Calculations on Cu2NiSc3 (space group Cmmm) (biaxially strained by +3% in the (001) plane) with PET-OMat-S (machine-learned potential) (remark: without LO-TO splitting) yield a maximum zone-center phonon frequency (no LO-TO splitting) of 214 cm⁻¹.
With DFT (r2SCAN), we obtain for ScInAl2N4 (space group C2/m) (-0.8% biaxial strain in the (100) plane) (remark: without LO-TO splitting) a maximum zone-center phonon frequency (no LO-TO splitting) of 686 cm⁻¹.